Simulation summary

We ran r²SCAN+rVV10 on bis(ethylcyclopentadienyl)ruthenium adsorbed on a full inhibitor layer of butanethiol (bound by BuSH + OH* → C4H9S* + H2O; 5.2 per nm²) on amorphous InGaZnO4 with 6.9 OH per nm² (1.16 nm² cell) (remark: not checked against measurements; one patch of a glass that a learned potential made; the slab has a lower form) and found that its molecular E_ads, negative for exothermic adsorption is -0.70 eV.

We ran ωB97M-V//r²SCAN+rVV10 on (cyclopentadienyl)tris(dimethylamido)hafnium adsorbed on a full inhibitor layer of acetic acid (bound by AcOH + OH* → C2H3O2* + H2O; 6.7 per nm²), less one molecule per cell, on amorphous HfO2 with 6.7 OH per 100 Å² of surface (1.19 nm² cell) (remark: not checked against measurements; a better pose may have been missed; one patch of a glass that a learned potential made) and found that its molecular E_ads, negative for exothermic adsorption is -0.90 eV.

When ethanethiol adsorbed on bare W(110) (1.13 nm² cell) is calculated with optB88-vdW//r²SCAN+rVV10 (remark: not checked against measurements), the molecular E_ads, negative for exothermic adsorption is -1.67 eV.

When dichlorobis(cyclopentadienyl)hafnium adsorbed on a full inhibitor layer of butanethiol (bound by BuSH → C4H9S* + ½ H2; 6.1 per nm²) on bare Cu(111) (1.48 nm² cell) is calculated with rev-vdW-DF2//r²SCAN+rVV10 (remark: not checked against measurements), the molecular E_ads, negative for exothermic adsorption is -0.43 eV.